First-principles data

amorphous InGaZnO4, Zn atom (neighbours O at 1.95, 1.97 and 2.00 Å; H at 1.63 Å; nearest metal Ga at 2.83 Å; 1.63 Å from the defect) at an O vacancy holding two H (charge 0; as two H on metals; the missing O was bonded to 1 In, 1 Ga and 1 Zn; nearest metals Ga at 1.8 Å, Zn at 2.2 Å, In at 2.3 Å, Zn at 2.8 Å and Ga at 3.6 Å); HSE06 ΔSCF on r²SCAN geometries (remark: not checked against measurements; a learned potential made the glass; includes a lasting rearrangement of the glass); core-level Zn 2p binding-energy shift (relative to its element's mean in the defect-free film) 0.19 eV
bare (010) surface of NiSi (space group Pnma, b < a and b < c), surface Ni atom (bonded to 4 Si, and to 2 C of the adsorbate; 0.2 Å above the adsorbate-free surface's top heavy atom) beside intact adsorbed aniline, surface concentration Γ = 0.89 nm⁻²; r²SCAN on r²SCAN+rVV10 geometries (remark: the thin slab distorts; the surface is metastable, as it has a lower form); Bader charge of Ni (ground state) -0.33 e; Bader charge of Ni (with the core hole, counting its charge) 0.01 e
amorphous multicomponent oxide with In, Ga and Zn cations in a mole ratio of 1:1:2, O atom (bonded to 1 Ga and 2 Zn; 3.30 Å from the defect) at an O vacancy (charge 0; the missing O was bonded to 2 Ga and 1 Zn; nearest metals Ga at 1.5 Å, Ga at 1.8 Å, Ga at 3.2 Å, Zn at 3.3 Å and Zn at 3.4 Å); r2SCAN meta-GGA (remark: not checked against measurements; a learned potential made the glass; includes a lasting rearrangement of the glass; with the core hole its sign may differ); initial-state O 1s binding-energy shift (relative to its element's mean in the defect-free film) -0.14 eV; initial-state O 1s binding-energy shift (relative to the same atom without the defect) -0.05 eV
the gas-phase reaction Hf(NMe2)3(OiPr) → Hf(NMe2)3(OH) + propene; CCSD(T)//PBE0-D3(BJ) (remark: not checked against measurements); reaction enthalpy at 298 K 68.9 kJ/mol
extra sodium atom in a borosilicate glass with four B to 15 Si atoms, net charge +1, mean of the cells; r2SCAN meta-GGA (remark: not checked against measurements; the glass is a bond-switching model); barrier to migrate 10 Å from its lowest site 0.48 eV
wurtzite BeO (P63mc), interstitial Ru; r²SCAN with HSE06 band edges (remark: a lower state may be missing; less sure for a partly filled d or f shell; an unsure finite-size correction; the carriers may be the host's own; a charge may not be stable; the host's gap may be too narrow); transition level above valence band (+4/+3) 0.57 eV; transition level below conduction band (+4/+3) 8.99 eV
(0001) surface of β-Si3N4 with NH2 and NH coverages of 6.0 and 6.0 nm⁻², C atom (bonded to 3 F and C; C-F 1.32 to 1.36 Å, C-C 1.55 Å) of intact adsorbed hexafluoroacetylacetone (enol), surface concentration Γ = 0.67 nm⁻²; HSE06 ΔSCF on r²SCAN+rVV10 geometries (remark: its lab check passed, but had no case like this; at best metastable, as a reacted form is lower; less sure, as electrons probably drifted into a level that the hole pulls down); core-level C 1s binding energy (from the vacuum level of the adsorbate-free surface, calibrated to one measured line) 296.15 eV
Si + S system (two neutral atoms in free space), lowest state identified, atoms colliding head-on, vs. initial relative kinetic energy; scalar-relativistic PBE0 (remark: not checked against measurements); distance of closest approach (at 1 eV) 1.468 Å; distance of closest approach (at 3 eV) 1.427 Å; distance of closest approach (at 10 eV) 1.323 Å; distance of closest approach (at 30 eV) 1.153 Å; distance of closest approach (at 100 eV) 0.874 Å; distance of closest approach (at 300 eV) 0.625 Å
freestanding (011)-oriented antipolar Pbca HfO2 thin film with a thickness of 7 cation layers, indices based on a 10.0 × 5.2 × 5.0 Å unit cell, bare surfaces; r²SCAN+rVV10 (remark: not checked against measurements; the k-mesh can miss a band edge); ionisation energy (mean of both faces) 6.74 eV; electron affinity (mean of both faces) 2.15 eV; calculated band gap (counting any surface states) 4.59 eV
SiCl3N(CH3)2 adsorbed on Si-terminated MnP-type RhSi(011) (axes b < a < c); r²SCAN+rVV10//rev-vdW-DF2 (remark: the same calculation in rev-vdW-DF2 missed its lab check on binding energies); harmonic free energy of adsorption at 10 Pa (200 °C) 0.28 eV; harmonic free energy of adsorption at 10 Pa (300 °C) 0.57 eV; harmonic free energy of adsorption at 10 Pa (400 °C) 0.85 eV
solid Ni(C12H28NP2STe)2 (C12H28NP2STe has SMILES CC(C)P(=S)(N=P([Te-])(C(C)C)C(C)C)C(C)C), molecular crystal, sp. gr. P-1, Z(primitive) = 1; rev-vdW-DF2 (remark: this method missed its lab check on differences between like compounds); change in zero-point energy on sublimation -4.2 kJ/mol
amorphous multicomponent oxide with In, Ga and Zn cations in a mole ratio of 2:3:1, O atom (bonded to 1 In, 1 Ga and 2 Zn; 3.76 Å from the defect) at interstitial H (charge +1; as a hydroxyl; nearest metals Ga at 2.4 Å, Ga at 2.7 Å, In at 2.7 Å, Zn at 2.8 Å and Ga at 2.9 Å); r2SCAN meta-GGA (remark: such values missed their lab check; a learned potential made the glass); quadrupole coupling C_Q of ¹⁷O 2.87 MHz; field-gradient asymmetry η 0.80
otherwise hydrogen-covered germanium (001)-(2×1) surface, reaction AsH3(g) → AsH2* + H* (dissociative adsorption) at the two atoms of one dimer (bare Ge and bare Ge), in-plane supercell area 2.56 nm²; RPBE//r²SCAN+rVV10 (remark: r2SCAN+rVV10 missed its lab check on barriers); activation barrier (from the adsorbed state) 0.67 eV; transition-state energy (relative to the separated reactants) 0.45 eV; reverse barrier 1.64 eV
otherwise H-covered 4H-SiC(000-1) with bilayer steps, band of the Si-H stretch of SiH3 bonded to Si (the higher in wavenumber of 2 such; one mode per cell) at the reacting site after the step SiH4(g) → SiH3* + H* (at an atom of a step's edge and the lower terrace's nearest (bare Si and bare C); with very narrow terraces), 2.6 nm² cell; rev-vdW-DF2 (remark: not checked against measurements; the product may have lower forms); infrared intensity (per cell, field normal to the surface) 0.3 km/mol
γ-indium monoselenide, H substituting for Se, site 3a, first shell 3 × In at 2.65 Å on average, μi = μi(elemental); HSE06 hybrid DFT (remark: not checked against measurements); formation energy with Fermi level in mid gap 2.75 eV; most stable charge with Fermi level in mid gap 1 e; formation energy with Fermi level at valence band top (charge +1) 2.17 eV; formation energy with Fermi level at valence band top (charge -1) 3.67 eV
bare Ru(0001), reaction Ru(tmm)(CO)3 → C7H5O3Ru* + H* (by C-H scission; Ru(tmm)(CO)3 = tricarbonyl(trimethylenemethane)ruthenium) at a full inhibitor layer of iodoethane (bound by EtI → C2H4* + I* + ½ H2; 2.5 per nm²), 1.57 nm² cell, gas at 10 Pa; transition-state theory on optB88-vdW//r²SCAN+rVV10 (remark: not checked against measurements; an unconfirmed saddle; with estimated vibrations); log10 of the rate constant of the reaction from the adsorbed state in s⁻¹ (250 °C) -0.4
the reaction Al(CH3)* → Al* + CH3* on Al/Ni-terminated NiAl(110); optB88-vdW//rev-vdW-DF2 (remark: the same calculation in rev-vdW-DF2 missed its lab check); activation barrier from the adsorbed reactant 1.47 eV
an isolated pair of neutral He and Ta atoms, lowest electronic state found, classical scattering by the repulsive part of the potential, by centre-of-mass energy; scalar-relativistic LDA (remark: not checked against measurements); momentum-transfer cross section (at 100 eV) 1.71 Å²; momentum-transfer cross section (at 300 eV) 0.893 Å²; momentum-transfer cross section (at 1000 eV) 0.384 Å²; momentum-transfer cross section (at 3000 eV) 0.155 Å²
Mo3Al (Pm-3n), interstitial Al; r2SCAN meta-GGA (remark: a host atom left its site as it relaxed; another form may be the real one); relaxation volume (216-site supercell) 22.9 Å³; distance from the defect atom to the nearest Mo atom 2.21 Å
bond cleavage in CH2CC* yielding CH2* and C2* on a hexagonal MoSi2(10-11) surface terminated by Si atoms; harmonic transition-state theory on rev-vdW-DF2 (remark: this method missed its lab check on barriers; the surface itself rearranges; the barrier may be too low, as DFT didn't follow the whole path); log10 of the forward rate constant in s⁻¹ (200 °C) 3.3; log10 of the forward rate constant in s⁻¹ (300 °C) 4.9; log10 of the forward rate constant in s⁻¹ (400 °C) 6.1; log10 of the backward rate constant in s⁻¹ (300 °C, per site at unit coverages) 6.1
a-TiO2 (4.1 OH/nm²), reaction O-H* + MoCl5 → O-MoCl4* + HCl at a full inhibitor layer of bis(dimethylamino)dimethylsilane (bound by SiMe2(NMe2)2 + H* → SiC4H12N* + C2H7N; 2.0 per nm²), less one molecule per cell,, at a gas pressure of 10 Pa, in a 1.46 nm² simulation cell; transition-state theory on HSE06-D3(BJ)//r²SCAN+rVV10 (remark: not checked against measurements; one patch of a glass that a learned potential made; with estimated vibrations); Arrhenius activation energy of the reaction from the adsorbed state (400 °C) 1.05 eV; log10 of the rate constant of the reaction from the adsorbed state in s⁻¹ (400 °C) 5.4; log10 of the reverse rate constant in s⁻¹ (400 °C) 6.6; log10 of the reaction probability per collision (400 °C) -0.4
reaction SiCl(NH2)2(g) + e⁻ → SiCl(NH2)(g) + NH2⁻(g); CCSD(T)//ωB97X-D3(BJ) (remark: not checked against measurements); thermochemical threshold energy at 0 K 1.75 eV
gaseous TeS2, name: tellurium disulfide; ωB97M-V//ωB97X-D3(BJ) (remark: not checked against measurements); vertical ionization energy 9.31 eV; adiabatic ionization energy (the cation is rearranged) 8.15 eV; vertical electron affinity 2.63 eV
gaseous dichlorobis(cyclopentadienyl)zirconium (ZrCp2Cl2), Zr atom (bonded to 2 Cl and 10 C), isolated molecule; PBEsol ΔSCF on r²SCAN+rVV10 geometries (remark: its lab check passed, but lacked some of these elements; its calibration, in a metal, may not carry over; less sure for a transition metal in a compound); core-level Zr 3d5/2 binding energy (from the vacuum level, calibrated to one measured line) 186.90 eV